First-principles data

According to HISS, Ti on Hf's site near the interface of amorphous HfO2 on amorphous SiO2 (0.4 Å into the amorphous HfO2 from interface 2, at a site bonded to 7 O) (remark: one site in one model; includes a wider rearrangement of the stack; not converged with the cell's size; the same calculation in HSE06 missed its lab check) has an effective electron correlation energy, U_eff, of the defect in charge state -2 of 0.35 eV and an effective electron correlation energy, U_eff, of the defect in charge state -3 of 0.23 eV.
According to HISS, C on Si's site near the interface of nitrided SiO2 on 4H-SiC(11-20) (0.9 Å into the 4H-SiC from interface 2, at a site bonded to 1 C + 2 N + 1 O) (remark: one site in one model; the same calculation in HSE06 missed its lab check) has an effective electron correlation energy, U_eff, of the defect in charge state 0 of 3.58 eV and an effective electron correlation energy, U_eff, of the defect in charge state -1 of 0.46 eV.
According to HISS, a missing O atom near the interface of Al2O3 on In0.5Ga0.5As(001) terminated by cations (3.3 Å into the amorphous Al2O3 from interface 2, the lower cation-terminated (001) face of In0.5Ga0.5As against Al2O3, at a site bonded to 3 Al) (remark: one site in one model; a nearby site is lower; a lower state of another sort isn't counted; a lower structure may be missing; the same calculation in HSE06 missed its lab check) has an effective electron correlation energy, U_eff, of the defect in charge state +1 of -1.46 eV.
According to r²SCAN, interstitial H near the interface of amorphous HfO2 on amorphous InGa3Zn2O8 (0.9 Å into the amorphous InGa3Zn2O8 from interface 1, bonded to 1 O at charge +1, bonded to 1 O at charge -1) (remark: one site in one model; includes a wider rearrangement of the stack; the H stays a proton, with its electrons on the stack's own atoms; the same calculation in HSE06 missed its lab check) has an effective electron correlation energy, U_eff, of the defect in charge state 0 of -2.24 eV.
At the HSE06 (relaxed in HSE06) level, substitutional N on the O site in amorphous Ga-Zn-O (Ga:Zn = 1:5) (at an O site originally bonded to Zn at 1.90 Å, Zn at 1.95 Å, Zn at 1.99 Å, Zn at 2.06 Å) (remark: a learned potential made the glass; not checked against measurements, and a related check on crystals missed; one site in one model) shows an effective two-electron correlation energy (U_eff) of 0.37 eV.
At the r²SCAN level, O_i in a melt-quenched a-InGaZnO4 model, dT/dt = -270 K/ps during the quench (at a site where it rests at charge 0 as a peroxide ion, with O bonded to In at 2.17 Å, In at 2.23 Å, In at 2.24 Å, and O bonded to Ga at 1.90 Å, In at 2.25 Å) (remark: a learned potential made the glass; not checked against measurements, and a related check on crystals missed; a single hole may be bound too weakly; one site in one model; a lower form of another sort isn't counted) shows an effective two-electron correlation energy (U_eff) of -0.58 eV.
According to HSE06+D3(BJ), an O vacancy near the a-HfO2/monolayer-WS2 interface (4.2 Å into the amorphous HfO2 from interface 1, at a site bonded to 3 Hf) (remark: one site in one model; a lower structure may be missing; this method missed its lab check) has an effective electron correlation energy, U_eff, of the defect in charge state +1 of -0.02 eV.
According to HSE, a Si dangling bond (backed by three Si, a centre of the Pb family) near the interface of SiO2 on (001)-oriented Si (structure model 2) (1.1 Å into the Si from interface 1) (remark: one site in one model; this method failed its lab check) has an effective electron correlation energy, U_eff, of the defect in charge state 0 of 1.07 eV.